{"compound": "Li2ClF", "space_group": "P4/mmm", "system": "-1.5% uniaxial strain along [100]", "method": "DFT (PBE)", "computed band-gap energy [eV]": 6.52}
{"compound": "copper zinc oxide (CuZn4O5)", "space_group": "R3m", "method": "DFT (PBE)", "D(E) averaged from about 0.2 eV below to about 0.2 eV above EF [states/eV per atom]": 0.330, "spin polarization around the Fermi energy [%]": -38.48, "highest spin magnetic moment among all atomic sites [μ_B]": 0.299}